Simulation summary

lanthanum yttrium lutetium oxide La<sub>2</sub>YLuO<sub>6</sub> (P2<sub>1</sub>/c), Ti on the Lu site, 1 in 4 by hybrid DFT (HSE06) => substitutional energy 1.5 eV
strontium silver silicide SrAgSi (P6<sub>3</sub>/mmc), Ba on the Sr site, 1 in 8 by PET-MAD-S 1.6 (machine-learned potential) => substitutional energy 0.1 eV
In3Ga3PAs5 (Pm), Zn substituting for In (next to 2 As and 2 P), 1 in 6 by r²SCAN+SOC (remark: doubtful: it includes the strain energy of another functional's geometry) => substitutional energy 0.6 eV
Y-Pd-Zn compound Y<sub>3</sub>Pd<sub>2</sub>Zn (P4/mmm), Co on the Pd site, 1 in 8 by WC (remark: doubtful: it includes the strain energy of another functional's geometry) => substitutional energy 1.7 eV
CuBSSe (I2<sub>1</sub>2<sub>1</sub>2<sub>1</sub>), Al on the B site, 1 in 10 by DFT (LDA) (remark: doubtful: it includes the strain energy of another functional's geometry) => substitutional energy -1.4 eV
B2 NiAl (Pm-3m), Sc on the Ni site, 1 in 16 by MACE-MPA-0 (machine-learned potential) => substitutional energy 2.1 eV
gallium tin antimonide GaSn<sub>2</sub>Sb (I-42d), In on the Ga site, 1 in 8 by DFT-PBEsol => substitutional energy 0.3 eV
GaBiO4 (Cmmm), Cl substituting for O (next to 1 Bi and 2 Ga), 1 in 16 by PBEsol+D3(BJ) (remark: doubtful: it includes the strain energy of another functional's geometry) => substitutional energy 1.2 eV
NiCN<sub>2</sub> (Cmcm), P on the N site, 1 in 16 by hybrid DFT (HSE06) (remark: doubtful: it includes the strain energy of another functional's geometry) => substitutional energy 2.7 eV
MgCu2GeTe4 (I-42m), Cd substituting for Cu, 1 in 8 by DFT-PBEsol => substitutional energy -0.1 eV
geikielite (MgTiO<sub>3</sub>) (R-3), Ge on the O site, 1 in 24 by DFT (r2SCAN) => substitutional energy 10.5 eV
Ca-Mg-In compound Ca<sub>4</sub>MgIn<sub>3</sub> (R-3m), Ga on the In site (14-fold site), 1 in 12 by DFT-PBEsol => substitutional energy 0.2 eV